First-principles data

Formula & System & Functional & Remark & r(O-Ti) [Å] & O–Ti bond length to the adsorbate [Å] \\
\hline
hydroxylated anatase TiO$_2$ (001) facet with 4.7 singly coordinated OH groups per nm² & surface O atom (bonded to Ti, and to Ti of the adsorbate; 0.1 Å below the adsorbate-free surface's top heavy atom) beside the adsorbed product of the step O-TiI3* + H2O → O-TiI2(OH)* + HI (earlier: TiI4 binds at O-H and loses I as HI), coverage = 0.78/nm2 & r²SCAN+rVV10 & the real surface's full reconstruction is left out; the product may have lower forms & 1.82 & 1.76 \\